Calculated properties

Experimentally, KNO3 (Pnma) has a shear modulus of 7.17 GPa, a Young's modulus of 18.9 GPa, a Poisson's ratio of 0.32 and a density of 2.11 g/cm³ (orthorhombic, 298 K). When potassium nitrate phase IV is calculated with r²SCAN, the G is 12.9 GPa, the Young's modulus is 32.4 GPa, the lateral contraction ratio ν is 0.26, the density ρ is 2.40 g cm⁻³, the bulk modulus B is 22.1 GPa and the universal elastic anisotropy (AU) is 0.28.
We ran r²SCAN on RuSiV6 in Pm-3 and found that its G is 99.8 GPa, its Young's modulus is 260 GPa, its lateral contraction ratio ν is 0.30, its density ρ is 6.91 g cm⁻³, its bulk modulus B is 223 GPa and its universal elastic anisotropy (AU) is 0.11.
When Nb3Rh2Ta3 in Pmm2 is calculated with r²SCAN, the G is 106 GPa, the Young's modulus is 275 GPa, the lateral contraction ratio ν is 0.30, the density ρ is 12.5 g cm⁻³, the bulk modulus B is 226 GPa and the universal elastic anisotropy (AU) is 0.63.
When BIr3Mg3Ni2 in P-62m is calculated with r²SCAN, the G is 79.5 GPa, the Young's modulus is 208 GPa, the lateral contraction ratio ν is 0.30, the density ρ is 11 g cm⁻³, the bulk modulus B is 177 GPa and the universal elastic anisotropy (AU) is 0.02.
When MnC6O6N2H6S2F6 in P-1 is calculated with r2SCAN+U+rVV10, the G is 7.3 GPa, the Young's modulus is 18.6 GPa, the lateral contraction ratio ν is 0.26, the density ρ is 2.14 g cm⁻³, the bulk modulus B is 12.0 GPa and the universal elastic anisotropy (AU) is 4.2.
Measurements on Cu2FeSnS4 (I-42m) find a density of 4.4 g/cm³ (stannite, average for mineral). When Cu2FeSnS4 in I-42m is calculated with r²SCAN, the G is 29.4 GPa, the Young's modulus is 78.2 GPa, the lateral contraction ratio ν is 0.33, the density ρ is 4.53 g cm⁻³, the bulk modulus B is 76.3 GPa and the universal elastic anisotropy (AU) is 1.1.
When IrPtV6 in Pm-3 is calculated with r²SCAN, the G is 121 GPa, the Young's modulus is 311 GPa, the lateral contraction ratio ν is 0.29, the density ρ is 10.6 g cm⁻³, the bulk modulus B is 246 GPa and the universal elastic anisotropy (AU) is 0.24.
When Mg2MnO6Sb in P1 is calculated with r2SCAN+U, the G is 90.6 GPa, the Young's modulus is 230 GPa, the lateral contraction ratio ν is 0.27, the density ρ is 5.03 g cm⁻³, the bulk modulus B is 165 GPa and the universal elastic anisotropy (AU) is 0.17.